Computed values

The (110) facet of α-aluminum (12.8 Å film) was studied in PBEsol, where its avg. NN distance r_NN equals 2.808 angstrom, its film thickness (nucleus to nucleus) equals 11.33 angstrom and its shortest interatomic distance equals 2.795 angstrom.

The (111) facet of antifluorite lithia (10.6 Å film) was studied in PBEsol, where its avg. NN distance r_NN equals 1.978 angstrom, its film thickness (nucleus to nucleus) equals 9.187 angstrom and its shortest interatomic distance equals 1.969 angstrom.

Within PBE, the (001) surface of rock-salt LiCl in Fm-3m (12.9 Å film) is found to have an avg. NN distance r_NN of 2.524 angstrom, a film thickness (nucleus to nucleus) of 10.43 angstrom and a shortest interatomic distance of 2.453 angstrom.

Within r2SCAN, the (100) facet of HfSiSe (hafnium silicon selenide) in P4/nmm, No. 129 (7.2 Å film) is found to have an avg. NN distance r_NN of 2.599 angstrom, a film thickness (nucleus to nucleus) of 5.965 angstrom and a shortest interatomic distance of 2.457 angstrom.

Within PBE, the (001) facet of ordered NiGe0.5Si0.5 in P21, No. 4 (9.4 Å film) is found to have an avg. NN distance r_NN of 2.312 angstrom, a film thickness (nucleus to nucleus) of 8.663 angstrom and a shortest interatomic distance of 2.211 angstrom.

The (11-20) surface of WMoN2 in P3m1 (7.2 Å film) was studied in LDA, where its avg. NN distance r_NN equals 1.961 angstrom, its film thickness (nucleus to nucleus) equals 6.113 angstrom and its shortest interatomic distance equals 1.908 angstrom.

Within PBE, the (001) facet of AuCuSn2 in Pnnm, No. 58 (6.5 Å film) is found to have an avg. NN distance r_NN of 2.711 angstrom, a film thickness (nucleus to nucleus) of 4.450 angstrom and a shortest interatomic distance of 2.664 angstrom.

The (001) surface of α-cristobalite SiO2 in P41212 (15.8 Å film) was studied in PBEsol, where its avg. NN distance r_NN equals 1.603 angstrom, its film thickness (nucleus to nucleus) equals 14.86 angstrom and its shortest interatomic distance equals 1.519 angstrom.

A two-dimensional crystal of ordered InTe0.5Se0.5 in P3m1, No. 156 (3 layers) was studied in r2SCAN+D3(BJ), where its avg. NN distance r_NN equals 2.741 angstrom, its geometric thickness (center to center of the outermost atoms) equals 22.72 angstrom and its mean spacing of neighbouring layers equals 8.647 angstrom.

The (100) facet of ordered Ta0.5Nb0.5C in C2/m, No. 12 (11.1 Å film) was studied in PBE, where its avg. NN distance r_NN equals 2.179 angstrom, its film thickness (nucleus to nucleus) equals 9.567 angstrom and its shortest interatomic distance equals 2.092 angstrom.

Within r2SCAN, the (110) facet of W6C5 in C2/m, No. 12 (13.1 Å film) is found to have an avg. NN distance r_NN of 2.070 angstrom, a film thickness (nucleus to nucleus) of 11.97 angstrom and a shortest interatomic distance of 1.956 angstrom.

Within PBE+D3(BJ), a two-dimensional crystal of ScBiSb2Te6 in Pm, No. 6 (2 layers) is found to have an avg. NN distance r_NN of 2.956 angstrom, a geometric thickness (center to center of the outermost atoms) of 17.49 angstrom and a mean spacing of neighbouring layers of 10.12 angstrom.

Within PBEsol, the (111) facet of γ′-TaCo3 (8.3 Å film) is found to have an avg. NN distance r_NN of 2.473 angstrom, a film thickness (nucleus to nucleus) of 6.093 angstrom and a shortest interatomic distance of 2.469 angstrom.

The (110) surface of FeCoPt2 in Pmmm (6.5 Å film) was studied in PBEsol, where its avg. NN distance r_NN equals 2.580 angstrom, its film thickness (nucleus to nucleus) equals 4.268 angstrom and its shortest interatomic distance equals 2.566 angstrom.

Within PBEsol, the (001) facet of alpha-molybdenum disilicide (3.9 Å film) is found to have an avg. NN distance r_NN of 2.477 angstrom, a film thickness (nucleus to nucleus) of 2.434 angstrom and a shortest interatomic distance of 2.434 angstrom.

The (10-10) facet of C14 Laves phase KAu2 (10.0 Å film) was studied in PBE, where its avg. NN distance r_NN equals 3.022 angstrom, its film thickness (nucleus to nucleus) equals 9.129 angstrom and its shortest interatomic distance equals 2.774 angstrom.